amorphous In-Ga-Zn-O (In:Ga:Zn = 5:1:6), Zn atom (bonded to 5 O; 3.98 Å from the defect) at an O vacancy (charge +2; the missing O was bonded to 2 In and 2 Zn; nearest metals Zn at 2.3 Å, In at 2.4 Å, Zn at 2.5 Å, In at 2.6 Å and Zn at 3.0 Å) by DFT (r2SCAN) (remark: not checked against measurements; a learned potential made the glass; without the cell's charged background, about 0.2 eV higher per unit of positive charge; with the core hole its sign may differ) → initial-state Zn 1s binding-energy shift (relative to its element's mean in the defect-free film) -0.07 eV, initial-state Zn 1s binding-energy shift (relative to the same atom without the defect) -0.03 eV